Simulation summary

formula; space group; method; theoretical density [g/cc]; lattice parameter along the a axis [angstrom]
TiSb2O6F2; P-3m1; r2SCAN+D3(BJ); 4.730; 5.894